V5Pd4Pt (space group P4/mmm); DFT (r2SCAN); average net Bader charge per V atom: 0.99 e; average net Bader charge per Pd atom: -0.95 e; average net Bader charge per Pt atom: -1.13 e
SrIr2Ga3 (space group Cmcm); DFT (r2SCAN); average net Bader charge per Sr atom: 1.39 e; average net Bader charge per Ir atom: -1.15 e; average net Bader charge per Ga atom: 0.30 e
CH₃LaO₇S (space group P4₃, No. 78); r2SCAN+rVV10; average net Bader charge per La atom: 2.36 e; average net Bader charge per H atom: 0.46 e; average net Bader charge per C atom: 1.69 e; average net Bader charge per S atom: 4.11 e; average net Bader charge per O atom: -1.36 e
La₃P₂Se (space group Immm, No. 71); r2SCAN+rVV10; average net Bader charge per La atom: 1.67 e; average net Bader charge per P atom: -1.80 e; average net Bader charge per Se atom: -1.40 e
SnPd₈As₂ (space group C2/m, No. 12); DFT (r2SCAN); average net Bader charge per Pd atom: -0.14 e; average net Bader charge per Sn atom: 0.77 e; average net Bader charge per As atom: 0.19 e
BaCoCm₂O₅ (space group Immm, No. 71); r2SCAN+U; average net Bader charge per Ba atom: 1.55 e; average net Bader charge per Co atom: 1.32 e; mean net atomic charge of curium from Bader analysis: 2.02 e; average net Bader charge per O atom: -1.38 e
CrIrAl5 (space group P4/mmm); DFT (r2SCAN); average net Bader charge per Cr atom: 0.23 e; average net Bader charge per Ir atom: -4.88 e; average net Bader charge per Al atom: 0.93 e
Sc5Ru4Pb (space group P4/mmm); DFT (r2SCAN); average net Bader charge per Sc atom: 1.47 e; average net Bader charge per Ru atom: -1.60 e; average net Bader charge per Pb atom: -0.93 e
τ-boride Ni₂₁Sc₂B₆; DFT (r2SCAN); average net Bader charge per Sc atom: 1.57 e; average net Bader charge per Ni atom: -0.06 e; average net Bader charge per B atom: -0.30 e
SrInGe (space group Pnma); DFT (r2SCAN); average net Bader charge per Sr atom: 1.34 e; average net Bader charge per In atom: -0.15 e; average net Bader charge per Ge atom: -1.20 e
CeBaCl₆ (space group C2/m, No. 12); r2SCAN+rVV10; average net Bader charge per Ba atom: 1.68 e; average net Bader charge per Ce atom: 2.21 e; average net Bader charge per Cl atom: -0.65 e
CsRb3Cd2Pb2 (space group Pm); DFT (r2SCAN); average net Bader charge per Cs atom: 0.64 e; average net Bader charge per Rb atom: 0.70 e; average net Bader charge per Cd atom: -0.27 e; average net Bader charge per Pb atom: -1.10 e
C₁₅H₁₂BrN₃O (space group P2₁, No. 4); r2SCAN+rVV10; average net Bader charge per C atom: 0.06 e; average net Bader charge per H atom: 0.07 e; average net Bader charge per O atom: -1.18 e; average net Bader charge per N atom: -0.14 e; average net Bader charge per Br atom: -0.11 e
m-Al₁₃Co₄ (space group C2/m, No. 12); DFT (r2SCAN); average net Bader charge per Co atom: -4.59 e; average net Bader charge per Al atom: 1.41 e
MoPb₂KF₈ (space group P2/m, No. 10); r2SCAN+U; average net Bader charge per K atom: 0.89 e; average net Bader charge per Pb atom: 1.62 e; average net Bader charge per Mo atom: 2.18 e; average net Bader charge per F atom: -0.79 e
CuPt₇Pd₄ (space group P3̄m1, No. 164); DFT (r2SCAN); average net Bader charge per Pd atom: 0.10 e; average net Bader charge per Pt atom: -0.11 e; average net Bader charge per Cu atom: 0.37 e